GGA-PBEsol run on Au3Mg2SnSr3 in Amm2 finished: E_form = -0.64 eV atom⁻¹
HSE run on (001)-oriented C2OTi4 surface in C2/m, 4.6 Å slab (remark: doubtful: it includes the strain energy of another functional's geometry) finished: surface formation energy = 2.25 J m⁻²
GGA-PBEsol run on Ag3SbTe4 in C2/m, V(Te)⁰ (next to 5 Ag and 1 Sb), 24-atom supercell, elemental reference states finished: formation energy E_f = 1.07 eV
r²SCAN run on (11-20)-oriented Au3BaSi surface in R3m, 10.1 Å slab (remark: doubtful: the cells may differ in a second way, such as a distortion that only some of them made, so their differences needn't come from the stated change) finished: D(E) averaged from about 0.2 eV below to about 0.2 eV above E_F = 0.514 states/eV per atom
PET-OMat-S (machine-learned potential) run on CaAu2 in Imma, neutral H interstitial, 24-atom cell, Ca-rich finished: formation energy E_f = 0.32 eV
mBEEF run on bismuth selenide iodide in P21/m, Te(I), 1 out of 8 (remark: doubtful) finished: total spin moment per cell = 0.334 Bohr magnetons, maximum local spin moment = 0.125 Bohr magnetons
HSE run on Ge2STe in R3m finished: calculated band gap E_g = 0.55 eV
r²SCAN run on Cu2Ga3Zr2 in P21/m, Ga(i)⁰, 28-atom supercell, elemental reference states finished: formation energy E_f = 1.10 eV
PBEsol+SOC run on FeHfLiO6Ti in R3 finished: net magnetic moment μ = 0.50 μB per atom
rVV10 run on S4SnW in Cm, 2D sheet, 4-layer finished: work function = 6.01 eV
HSE run on AsSe3Y4 in Pm-3m, Te(Se), 1 out of 12 finished: ΔE_sub = 1.16 eV
rev-vdW-DF2 run on sulfur(VI) oxide in P21/c, Pd(S), 1 out of 8 (remark: doubtful: this method may have relaxed the cell to another structure than the given one) finished: calculated widest gap in the density of states around E_F = 2.441 eV, calculated energy of the lowest unoccupied state relative to the highest occupied state = 0.389 eV
DFT-LDA run on CrB-type VB in Cmcm, (100) surface, 4.5 Å film finished: surface formation energy = 4.95 J m⁻²
DFT-LDA run on Bi2In2STe5 in Pm finished: calculated band gap E_g = 0.00 eV
HSEsol+SOC run on C2Nb2Ta in R-3m finished: D(E) averaged from about 0.2 eV below to about 0.2 eV above E_F = 0.269 states/eV per atom
HSE run on Te4Ti5 in I4/m, Cr(Ti) (12-fold site), 1 out of 15 finished: ΔE_sub = 1.86 eV
HSE run on Ag2SiTe3 in Imm2, (010) surface, 6.5 Å film finished: valence band maximum below the vacuum level = 4.99 eV
HSE run on Sr2Pd4P3 in I-4m2, Te substituting for P (4-fold site), 1 in 15 finished: ΔE_sub = 0.21 eV
mBEEF run on B2CoMo2, slab cut parallel to the (100) plane, ≈11 Å thick, Co → Rh substitution at the outermost Co sites finished: work function = 4.50 eV
HSEsol run on (110)-oriented S4SnV surface in Imma, 7.4 Å slab finished: calculated band gap E_g = 0.00 eV
HISS run on Li2ZnSiS4 in I-4, (100) surface, 8.3 Å film finished: calculated band gap E_g = 4.54 eV; vs measured: bulk Li2ZnSiS4 (orthorhombic): band gap = 3.9 eV
HSE run on (110)-oriented TaTi8 surface in I4/mmm, 12.2 Å slab finished: D(E) averaged from about 0.2 eV below to about 0.2 eV above E_F = 1.478 states/eV per atom
r²SCAN run on Rh4TiV3 in I4/mmm finished: D(E) averaged from about 0.4 eV below to about 0.4 eV above E_F = 1.131 states/eV per atom
GGA-PBEsol run on Al3Co2Nb in P4/mmm finished: D(E) averaged from about 0.4 eV below to about 0.4 eV above E_F = 0.542 states/eV per atom